First-principles data

KMgBi in P4/nmm, no. 129, P = 2 GPa | r2SCAN meta-GGA (remark: without LO-TO splitting) | highest optical phonon frequency at Γ: 266 1/cm
BaLa2Ga3 in P4/mmm, no. 123, fixed CaLa2Ga3 cell | MACE-MPA-0 (machine-learned potential) (remark: without LO-TO splitting) | highest optical phonon frequency at Γ: 146 1/cm